Computed values

According to DFT-r2SCAN, In2O3 (Ia-3) with Se on 6.25% of the In sites (1.9×10²¹ cm⁻³) (periodic array of neutral dopants, site beside 6 O, at the undoped r2SCAN lattice, site symmetry 1, no spin-orbit coupling) (remark: not checked against measurements; another form is close in energy, and other methods may prefer it) has a computed mean energy of the second-lowest impurity band in the gap (above the valence band edge) of 0.59 eV, a computed bottom of the second-lowest impurity band in the gap (above the valence band edge) of 0.30 eV, a computed top of the second-lowest impurity band in the gap (above the valence band edge) of 0.65 eV, a filling of the second-lowest impurity band in the gap of 100 %, a share on Se of the second-lowest impurity band in the gap of 15 % and a share on Se's neighbors of the second-lowest impurity band in the gap of 65 %.